Computed values

vdW-DF2 run on Ba2MgF6 (P-3m1, #164), (10-10) face, 19.9 Å thin film (remark: doubtful: it includes the strain energy of another functional's geometry) finished: surface energy σ = 0.77 J/m2
HISS run on BaAgZn2 (R3m, #160), (11-20) face, 11.2 Å thin film (remark: doubtful: it includes the strain energy of another functional's geometry) finished: surface energy σ = 0.68 J/m2
DFT-PBEsol run on TaIrO4 (C2/m, #12), (001) face, 12.7 Å thin film finished: surface energy σ = 1.26 J/m2
MACE-MPA-0 (machine-learned potential) run on Ir2Co (C2/m), (100) surface, 18.6 Å film finished: surface energy σ = 2.86 J/m2
DFT-PBEsol run on Hf4C2AsTe (P-6m2, #187), (11-20) face, 8.6 Å thin film finished: surface energy σ = 2.07 J/m2
DFT (r2SCAN) run on AgAl (P4/mmm), (100) surface, 7.1 Å film finished: surface energy σ = 1.01 J/m2
DFT-PBEsol run on Pt2PdCu3 (P4/mmm, #123), (110) face, 5.8 Å thin film finished: surface energy σ = 2.06 J/m2
vdW-DF-cx run on L21 TiMn2Al, (110) face, 10.4 Å thin film (remark: doubtful: it includes the strain energy of another functional's geometry) finished: surface energy σ = 2.72 J/m2
DFT (r2SCAN) run on SrSnS2 (Cm, #8), (010) face, 11.7 Å thin film finished: surface energy σ = 0.21 J/m2
PET-OMat-S (machine-learned potential) run on ordered Sc0.5In0.25Al0.25N (P4mm, #99), (110) face, 6.7 Å thin film finished: surface energy σ = 0.81 J/m2
rev-vdW-DF2 run on Sc2HfPd3Ge3 (Amm2, #38), (010) face, 5.8 Å thin film (remark: doubtful: it includes the strain energy of another functional's geometry) finished: surface energy σ = 1.87 J/m2
r²SCAN+rVV10 run on WTiO4 (P2_1, #4), (001) face, 10.1 Å thin film finished: surface energy σ = 1.94 J/m2
DFT (LDA) run on Ge3C (R-3m, #166), (11-20) face, 3.6 Å thin film (remark: doubtful: it includes the strain energy of another functional's geometry) finished: surface energy σ = 0.74 J/m2
hybrid DFT (HSE06) run on Mg2LaPd2 (I4/mmm, #139), (100) face, 6.2 Å thin film (remark: doubtful: it includes the strain energy of another functional's geometry) finished: surface energy σ = 0.97 J/m2
DFT-PBEsol run on Ta4Nb (I4/m), (001) surface, 9.8 Å film finished: surface energy σ = 2.73 J/m2
hybrid DFT (HSE06) run on ordered LiTe0.5S1.5 (P2_1/c, #14), (001) face, 7.7 Å thin film (remark: doubtful: it includes the strain energy of another functional's geometry) finished: surface energy σ = 0.15 J/m2